Calculated properties

the hexagonal intermetallic Mn3Sn (0001) surface (P6_3/mmc) (4.2 Å thin film) was studied in r²SCAN, where its density of states within about 0.2 eV of the Fermi level equals 0.843 states/eV per atom, its spin polarisation near the Fermi level equals -52.68 % and its largest spin moment on one atom equals 3.457 μB.

Within HSE, the tetragonal intermetallic InGa2Sn (100) surface (P4/nmm) (7.4 Å thin film) is found to have a work function of 3.99 eV.

Within HSE, monoclinic yttrium nickel silicide (YNi11Si) (C2/m) is found to have a density of states within about 0.4 eV of the Fermi level of 0.288 states/eV per atom, a spin polarisation near the Fermi level of -6.66 % and a largest spin moment on one atom of 1.036 μB.

Within GGA-PBEsol, the tetragonal intermetallic NbMo4Cr (110) surface (P4/mmm) (8.8 Å thin film) is found to have a surface energy of 2.93 J/m².